Computed values

silver iridium sulfide (AgIrS₂) (P2₁/m, No. 11) by HSE06 + spin-orbit coupling -> n_i at 900 K 3.4e+15 cm^-3
ordered In₀.₅Ga₀.₅N (Pmc2₁, No. 26) by HSE06 + spin-orbit coupling -> n_i at 900 K 1.6e+15 cm^-3
ordered Hg₀.₅Zn₀.₅Se (Cm, No. 8) by r²SCAN + spin-orbit coupling (remark: The undoped crystal's own electrons and holes change the coefficient by 10 μV/K or more up to 10¹⁸ per cm³ at 600 K and up to 10¹⁹ at 900 K, and the second set's often at heavier doping and lower temperature too. Those values, of which some even have their sign reversed, hang on the gap, and on giving electrons and holes the same relaxation time. r2SCAN usually makes a gap too narrow. HSE06 gives these bands a gap of 0.84 eV) -> n_i at room temperature 2.8e+15 cm^-3, n_i at 600 K 2.6e+17 cm^-3, n_i at 900 K 1.7e+18 cm^-3
molybdenum chromium silicide (MoCr₂Si₆) (C222, No. 21) by HSE06 + spin-orbit coupling -> n_i at 600 K 3.7e+15 cm^-3, n_i at 900 K 3.3e+17 cm^-3
AlAsGa₂Te₃ (Cm, No. 8) by HSE06 + spin-orbit coupling -> n_i at 600 K 2.6e+16 cm^-3, n_i at 900 K 7.1e+17 cm^-3
calcium rhodium germanide (CaRh₂Ge₂) (I4/mmm, No. 139) by HSE06 + spin-orbit coupling -> n_i at room temperature 5.1e+21 cm^-3, n_i at 600 K 5.1e+21 cm^-3, n_i at 900 K 5.1e+21 cm^-3
Ag₂CuS₄Sb (I4̄2m, No. 121) by HSE06 + spin-orbit coupling -> n_i at 600 K 3.3e+16 cm^-3, n_i at 900 K 7.6e+17 cm^-3
Sc4O4Se3 (Amm2) by r²SCAN + spin-orbit coupling (remark: The undoped crystal's own electrons and holes change the coefficient by 10 μV/K or more up to 10¹⁸ per cm³ at 900 K, and the second set's often at heavier doping and lower temperature too. Those values hang on the gap, and on giving electrons and holes the same relaxation time. r2SCAN usually makes a gap too narrow. HSE06 gives these bands a gap of 1.39 eV) -> n_i at 600 K 1.3e+16 cm^-3, n_i at 900 K 4.7e+17 cm^-3
zirconium silicon sulfide (P4/nmm, No. 129) by r²SCAN + spin-orbit coupling (remark: The undoped crystal's own electrons and holes change the coefficient by 10 μV/K or more up to 10²⁰ per cm³ at 300 K, up to 10²¹ at 600 K and up to 10²¹ at 900 K, and the second set's often at heavier doping and lower temperature too. Those values hang on the overlap, and on giving electrons and holes the same relaxation time. r2SCAN can close a real gap) -> n_i at room temperature 2.2e+20 cm^-3, n_i at 600 K 3.4e+20 cm^-3, n_i at 900 K 4.9e+20 cm^-3
HgGa4Sb4Te (R3m) by HSE06 + spin-orbit coupling -> n_i at room temperature 8.6e+14 cm^-3, n_i at 600 K 9.8e+16 cm^-3, n_i at 900 K 8.4e+17 cm^-3
LaOS (Cmce, No. 64) by r²SCAN + spin-orbit coupling -> n_i at 900 K 4.4e+15 cm^-3
gallium aluminum telluride (GaAlTe₃) (Cc, No. 9) by HSE06 + spin-orbit coupling -> n_i at 600 K 2e+14 cm^-3, n_i at 900 K 2.4e+16 cm^-3
yttrium tin telluride (Y₂SnTe₄) (C2/m, No. 12) by HSE06 + spin-orbit coupling -> n_i at 600 K 2.7e+16 cm^-3, n_i at 900 K 6.8e+17 cm^-3
Ag₆O₈SSi (I4₁/amd, No. 141) by r²SCAN + spin-orbit coupling (remark: The undoped crystal's own electrons and holes change the coefficient by 10 μV/K or more up to 10¹⁹ per cm³ at 300 K, up to 10²⁰ at 600 K and up to 10²⁰ at 900 K, and the second set's often at heavier doping and lower temperature too. Those values, of which some even have their sign reversed, hang on the gap, and on giving electrons and holes the same relaxation time. r2SCAN usually makes a gap too narrow. HSE06 gives these bands a gap of 0.90 eV) -> n_i at room temperature 3.9e+18 cm^-3, n_i at 600 K 2.6e+19 cm^-3, n_i at 900 K 6.7e+19 cm^-3
lithium platinum silicide (Li₄Pt₃Si) (R32, No. 155) by HSE06 + spin-orbit coupling -> n_i at room temperature 1.4e+21 cm^-3, n_i at 600 K 1.5e+21 cm^-3, n_i at 900 K 1.6e+21 cm^-3
CdZn4O5 (I-4m2) by r²SCAN + spin-orbit coupling (remark: The undoped crystal's own electrons and holes change the coefficient by 10 μV/K or more up to 10¹⁸ per cm³ at 600 K and up to 10¹⁹ at 900 K, and the second set's often at heavier doping and lower temperature too. Those values, of which some even have their sign reversed, hang on the gap, and on giving electrons and holes the same relaxation time. r2SCAN usually makes a gap too narrow. HSE06 gives these bands a gap of 1.88 eV) -> n_i at 600 K 5.2e+16 cm^-3, n_i at 900 K 1e+18 cm^-3
hafnium diarsenide (Pnma, No. 62) by r²SCAN + spin-orbit coupling (remark: The undoped crystal's own electrons and holes change the coefficient by 10 μV/K or more up to 10²⁰ per cm³ at 300 K, up to 10²⁰ at 600 K and up to 10²¹ at 900 K, and the second set's often at heavier doping and lower temperature too. Those values, of which some even have their sign reversed, hang on the overlap, and on giving electrons and holes the same relaxation time. r2SCAN can close a real gap) -> n_i at room temperature 2.5e+20 cm^-3, n_i at 600 K 3e+20 cm^-3, n_i at 900 K 3.7e+20 cm^-3
BaIr2B2 (I4/mmm) by r²SCAN + spin-orbit coupling (remark: The undoped crystal's own electrons and holes change the coefficient by 10 μV/K or more up to 10²¹ per cm³ at 300 K, up to 10²¹ at 600 K and up to 10²¹ at 900 K, and the second set's often at heavier doping and lower temperature too. Those values hang on the overlap, and on giving electrons and holes the same relaxation time. r2SCAN can close a real gap. HSE06 gives these bands no gap) -> n_i at room temperature 1.2e+21 cm^-3, n_i at 600 K 1.3e+21 cm^-3, n_i at 900 K 1.4e+21 cm^-3
sodium barium phosphide (NaBaP) (P6̄2m, No. 189) by HSE06 + spin-orbit coupling -> n_i at 900 K 3.2e+15 cm^-3
ordered GaSb₀.₂₅As₀.₇₅ (P4̄3m, No. 215) by r²SCAN + spin-orbit coupling (remark: The undoped crystal's own electrons and holes change the coefficient by 10 μV/K or more up to 10¹⁸ per cm³ at 600 K and up to 10¹⁹ at 900 K, and the second set's often at heavier doping and lower temperature too. Those values, of which some even have their sign reversed, hang on the gap, and on giving electrons and holes the same relaxation time. r2SCAN usually makes a gap too narrow. HSE06 gives these bands a gap of 0.69 eV) -> n_i at room temperature 1.8e+15 cm^-3, n_i at 600 K 1.7e+17 cm^-3, n_i at 900 K 1.2e+18 cm^-3
tantalum dioxide (I4₁/a, No. 88) by HSE06 + spin-orbit coupling -> n_i at 600 K 9.7e+15 cm^-3, n_i at 900 K 5.8e+17 cm^-3
beryllium cadmium tin arsenide (BeCdSn₂As₄) (I4̄, No. 82) by HSE06 + spin-orbit coupling -> n_i at 600 K 3.9e+15 cm^-3, n_i at 900 K 1.4e+17 cm^-3
Dy-Cu-Sn compound DyCuSn (P6₃/mmc, No. 194) by r²SCAN + spin-orbit coupling (remark: The undoped crystal's own electrons and holes change the coefficient by 10 μV/K or more up to 10²¹ per cm³ at 300 K, up to 10²¹ at 600 K and up to 10²¹ at 900 K, and the second set's often at heavier doping and lower temperature too. Those values, of which some even have their sign reversed, hang on the overlap, and on giving electrons and holes the same relaxation time. r2SCAN can close a real gap. In the DFT code and without spin-orbit coupling, HSE06 gives these bands no gap) -> n_i at room temperature 1.4e+21 cm^-3, n_i at 600 K 1.4e+21 cm^-3, n_i at 900 K 1.5e+21 cm^-3
LT-magnesium nickel hydride by r²SCAN + spin-orbit coupling -> n_i at 900 K 3.4e+15 cm^-3